crystal & functional & remark & result \\
\hline
AlAs0.0625Sb0.9375/In0.875Al0.125As heterojunction, pseudomorphic on GaSb(001) & HSE06 with spin–orbit coupling & - & conduction band offset ΔEc (positive if lower in AlAs0.0625Sb0.9375) -1.242 eV; valence band offset ΔEv (positive if lower in In0.875Al0.125As) 0.189 eV; calculated band gap Eg of AlAs0.0625Sb0.9375 1.502 eV; calculated band gap Eg of In0.875Al0.125As 0.448 eV \\
Hf3Rh5/ZnO(10-10) contact & r2SCAN with HSE06 band edges & this method failed its lab check & Schottky barrier to the conduction band -0.32 eV; Schottky barrier to the valence band 2.82 eV \\
Pm-3m Ni3Ge(100) on P-3m1 Hf2N2S(01-11) & r2SCAN+rVV10 with HSE06 band edges & this method failed a lab check: a barrier's change between two metals on one substrate & Schottky barrier to the conduction band 0.44 eV; Schottky barrier to the valence band 1.31 eV \\
V/H-terminated diamond(110) contact & r2SCAN meta-GGA & - & interface energy E_int 1.73 J/m² \\